Simulation summary

- Sc₈Hf₂Zr (space group P1̄, no. 2), tantalum substituting for scandium (Ta_Sc) (next to 2 Hf, 9 Sc and 1 Zr), 1 in every 24 substituted: optB88-vdW (remark: doubtful: it includes the strain energy of another functional's geometry) substitution energy 0.44 eV
- Hf₄C₂SbTe (space group P6̄m2, no. 187), silicon substituting for antimony (Si_Sb), 1 in every 4 substituted: HSE06 substitution energy 0.48 eV
- Ca₂Rh₃Pt (space group R3̄m, no. 166), cobalt substituting for rhodium (Co_Rh), 1 in every 12 substituted: HSE06 (remark: doubtful: it includes the strain energy of another functional's geometry) substitution energy 0.06 eV
- V₃Mn₄Si (space group R3̄m, no. 166), tin substituting for silicon (Sn_Si), 1 in every 4 substituted: PBEsol substitution energy 2.39 eV
- ZnIn₂ (space group Fm3̄m, no. 225), germanium substituting for indium (Ge_In), 1 in every 16 substituted: HSE06 (remark: doubtful: it includes the strain energy of another functional's geometry) substitution energy 0.54 eV
- Sc₄AsTe₃ (space group I4/mmm, no. 139), iodine substituting for tellurium (I_Te) (site 1 of 2), 1 in every 12 substituted: PBEsol substitution energy 0.89 eV
- Mg₄CuIn (space group C2/c, no. 15), zinc substituting for magnesium (Zn_Mg) (13-fold site), 1 in every 16 substituted: r2SCAN substitution energy 0.41 eV
- 1T-ZrTe2 (space group P-3m1), Ba substituting for Zr, 1 in 9: r2SCAN+SOC (remark: doubtful: it includes the strain energy of another functional's geometry) substitution energy 1.15 eV
- NbVO₅ (space group Pnma, no. 62), bromine substituting for oxygen (Br_O) (site 3 of 4), 1 in every 20 substituted: PBEsol substitution energy 2.60 eV
- Ta₄TiC₅ (space group R3̄m, no. 166), hafnium substituting for tantalum (Hf_Ta) (site 2 of 2), 1 in every 16 substituted: PBEsol substitution energy -0.79 eV
- ZrFeZn4 (space group F-43m), Ru substituting for Fe, 1 in 4: HSE06 (remark: doubtful: it includes the strain energy of another functional's geometry) substitution energy -3.29 eV
- SrRuO₃ (monostrontium ruthenate) (space group I4/mcm, no. 140), hafnium substituting for ruthenium (Hf_Ru), 1 in every 8 substituted: PBEsol substitution energy -7.69 eV
- Ga₂Al₄AsSb₅ (space group P3m1, no. 156), magnesium substituting for aluminum (Mg_Al) (site 2 of 4), 1 in every 16 substituted: PBEsol+D3(BJ) (remark: doubtful: it includes the strain energy of another functional's geometry) substitution energy 0.32 eV
- ordered CuIn₀.₅Al₀.₅Se₂ (space group I4̄2m, no. 121), thallium substituting for indium (Tl_In), 1 in every 4 substituted: SCAN (remark: doubtful: it includes the strain energy of another functional's geometry) substitution energy 1.07 eV
- Ru₃PtPd₂Si₃ (space group Pm, no. 6), lead substituting for platinum (Pb_Pt), 1 in every 4 substituted: r2SCAN substitution energy 3.55 eV
- Ga₄Al₂P₃Sb₃ (space group Cm, no. 8), germanium substituting for aluminum (Ge_Al) (next to 2 P and 2 Sb), 1 in every 6 substituted: HSE06 (remark: doubtful: it includes the strain energy of another functional's geometry) substitution energy 1.80 eV
- RbNaMg2P2 (space group P4mm), Ba substituting for Rb, 1 in 8: AM05 (remark: doubtful: it includes the strain energy of another functional's geometry) substitution energy -0.24 eV
- LuAuIn (space group P31m, no. 157), cadmium substituting for gold (Cd_Au) (next to 3 In and 6 Lu), 1 in every 9 substituted: PBEsol substitution energy 1.27 eV
- chalcopyrite CuGaSe2 (space group I-42d), Tl substituting for Ga, 1 in 8: r2SCAN+D3(BJ)-ATM substitution energy 1.32 eV
- CsLaTe₂ (space group R3m, no. 160), sulfur substituting for tellurium (S_Te) (site 1 of 2), 1 in every 14 substituted: r2SCAN substitution energy -0.67 eV
- Nb₃AuN (space group R3̄m, no. 166), aluminum substituting for gold (Al_Au), 1 in every 7 substituted: TM (remark: doubtful: it includes the strain energy of another functional's geometry) substitution energy 0.07 eV
- MgTiTa2O8 (space group C2), Bi substituting for Ti, 1 in 4: TM (remark: doubtful: it includes the strain energy of another functional's geometry) substitution energy 7.27 eV
- super-Cmcm indium(III) antimonide, tin substituting for antimony (Sn_Sb) (6-fold site), 1 in every 12 substituted: mBEEF (remark: doubtful: it includes the strain energy of another functional's geometry) substitution energy 0.27 eV
- Pd₇SnP₂Te₂ (space group I4/mmm, no. 139), arsenic substituting for tellurium (As_Te), 1 in every 4 substituted: HSE06 substitution energy 0.64 eV
- ordered CdS₀.₆Te₀.₄ (space group R3m, no. 160), chlorine substituting for sulfur (Cl_S) (site 2 of 3), 1 in every 12 substituted: r2SCAN+D4+SOC (remark: doubtful: it includes the strain energy of another functional's geometry) substitution energy 0.53 eV
- Heusler ScCu₂Ga, tungsten substituting for scandium (W_Sc), 1 in every 8 substituted: HSE06 substitution energy 3.07 eV
- Ag4Zn5 (space group I4/mmm), Ni substituting for Zn (next to 4 Ag and 8 Zn), 1 in 15: PBEsol substitution energy 0.11 eV
- NiSi₂ (nickel disilicide) (space group Fm3̄m, no. 225), chromium substituting for nickel (Cr_Ni), 1 in every 16 substituted: PBEsol (remark: doubtful) substitution energy 0.38 eV
- LaPd₂F₈ (space group C2/m, no. 12), nickel substituting for palladium (Ni_Pd), 1 in every 6 substituted: PBEsol (remark: doubtful: the cells may be in different spin or electronic states, so their differences needn't come from the stated change) substitution energy -0.87 eV
- ZrPtIn₅ (space group P4/mmm, no. 123), copper substituting for platinum (Cu_Pt), 1 in every 4 substituted: r2SCAN+rVV10 (remark: doubtful) substitution energy 1.74 eV
- Ta2Nb2MoSe10 (space group Cm), Bi substituting for Se (site 8 of 10), 1 in 30: HSE06+D3(BJ) (remark: doubtful: the cells may differ in a second way, such as a distortion that only some of them made, so their differences needn't come from the stated change) substitution energy 1.54 eV
- CsAu₃S₂ (space group P3̄m1, no. 164), phosphorus substituting for sulfur (P_S), 1 in every 12 substituted: r2SCAN+D3(BJ)-ATM (remark: doubtful: it relaxed to a cell whose proportions differ from the given one's by over 8%) substitution energy 1.52 eV